Computed values

Q: What does r2SCAN give for an extra La atom in amorphous Si4O5N2 (charge +2, mean over cells' lowest sites) (remark: this method missed its lab check; a learned potential made the glass; charge or spin leaves the guest in some cells)?
A: The distance from La to its nearest neighbor is 2.31 Å.